First-principles data

- ScBiSb2Se2Te4, sheet: DFT-PBE energy of mixing from BiSbSeTe2 and ScSbSeTe2 as such sheets 5.279 meV/atom